First-principles data

At the PBE0@PBE level, a free-standing 2D crystal of SnPbO2 (both in-plane lattice constants changed by +3.2%) shows an ionization potential (IP) of 5.57 eV.
According to PBE, spinel magnesium gallate [Fd-3m, No. 227] has a volume of 10.8 Å3/atom.
At the r2SCAN level, Al3GaP4 [Pmm2, No. 25] shows a volume of 19.8 Å3/atom.
At the PBEsol level, Ba2SrTeO6 [R-3] (remark: doubtful) shows a harmonic mean of the directional hole effective masses of 3.910 m₀.